Computed values

polar o-phase (Pca21) Hf0.5Zr0.5O2 (101) film with 8 layers of metal ions and vacuum on both sides, polar axis c, Hf and Zr in alternate planes, with 1 × (F⁻ added on the positive face and H⁺ added on the negative face) per 37 Å² cell by r²SCAN+rVV10 (remark: not checked against measurements) → average M–F_2c bond length on the positive polar face 2.25 Å, average net atomic charge (Bader) of fluorine with 2 cation neighbors at the polarization's positive face -0.77 e, average M–O_2c bond length on the positive polar face 2.02 Å, average net atomic charge (Bader) of oxygen with 2 cation neighbors at the polarization's positive face -1.27 e, average M–O_3c bond length on the positive polar face 2.16 Å, average net atomic charge (Bader) of oxygen with 3 cation neighbors at the polarization's positive face -1.32 e